First-principles data

## BiSbTe3 (P2/m), F on Te's site, an ordered alloy, on the 1e site with 2 Sb + 4 Bi neighbours at a mean 3.23 Å
r2SCAN+rVV10 with HSE06 band edges results
remark: an unsure finite-size correction; spin-orbit coupling matters here, and is left out; this method missed its lab check
(+1/−1) charge transition level above the VBM: 0.44 eV
(+1/−1) charge transition level below the CBM: 0.16 eV